Computed values

BiPbSbTe4 [P2_1/m] by r²SCAN+rVV10 => heat of formation -0.3 eV per atom
TaW5Zr4 [P4/mmm] by DFT (LDA) (remark: doubtful: it includes the strain energy of another functional's geometry) => heat of formation 0.2 eV per atom
S2Se2Te2W3 [P3m1], P3m1 order with 8% unlike pairs by rev-vdW-DF2 => average volume per atom 22 Å³ per atom
Hf2S8SnZr [P1], at 0.5 GPa by evGW@r²SCAN => calculated band gap E_g 1.7 eV